{"formula": "lanthanum aluminum tantalum oxide (LaAlTa₂O₈)", "sg": "Cm", "case": "neutral vacancy on the Ta sublattice (V(Ta)) (site 2 of 2), simulation box of 48 atoms", "xc": "SCAN", "calculated maximum gap around the Fermi energy [eV]": 2.265, "calculated gap between the highest occupied and lowest unoccupied levels [eV]": 0.798}
{"formula": "silver gold tin antimonide (Ag₃AuSn₄Sb₄)", "sg": "P4̄3m", "xc": "DFT (r2SCAN)", "average volume per atom [A^3/atom]": 26.4}
{"formula": "DyCuAs2", "sg": "P4/nmm", "case": "(100) surface, 3.9 Å film", "xc": "BEEF-vdW", "magnetization M [μB per atom]": 1.14}
{"formula": "Mg-Sc-Pd compound Mg₂Sc₃Pd₃", "sg": "P6₃/mcm", "case": "Ti atom occupying a Sc lattice site (Ti(Sc)), 1 in every 12 substituted", "xc": "r2SCAN+SOC", "N(E) within ~0.4 eV of EF [states/eV per atom]": 0.724}
{"formula": "CdGaSbTe", "sg": "R3m", "case": "Al atom occupying a Ga lattice site (Al(Ga)), 1 in every 7 substituted", "xc": "hybrid DFT (HSE06)", "calculated maximum gap around the Fermi energy [eV]": 0.733, "calculated gap between the highest occupied and lowest unoccupied levels [eV]": 0.733}
{"formula": "Na₂Sc₂Ti₃SnO₁₂", "sg": "R3", "xc": "DFT (r2SCAN)", "average electron effective mass [mₑ]": 2.25}
{"formula": "indium gallium antimonide (InGa₅Sb₆)", "sg": "P2", "case": "Ti atom occupying a Ga lattice site (Ti(Ga)) (site 2 of 3), 1 in every 10 substituted", "xc": "r2SCAN+D3(BJ)", "total magnetization of the cell [Bohr magnetons]": 1, "largest local magnetic moment (spin contribution) [Bohr magnetons]": 0.924}
{"formula": "TiTaNb2C3", "sg": "R3m", "case": "neutral C vacancy (site 3 of 3), 28-atom cell, from the pure elements", "xc": "r2SCAN+D3(BJ)", "formation energy [eV]": 0.81}